Calculations on Ti10RhSb5 (I422, #97) with r²SCAN yield a nearest neighbours (Rh–Sb) of 2.63 Å, a nearest neighbours (Ti–Ti) of 2.63 Å, a nearest neighbours (Ti–Sb) of 2.75 Å and a nearest neighbours (Ti–Rh) of 2.77 Å.
Calculations on Ba5In4Bi5 (P4nc, #104) with r²SCAN+rVV10 yield a nearest neighbours (In–Bi) of 2.91 Å and a nearest neighbours (Ba–Bi) of 3.47 Å.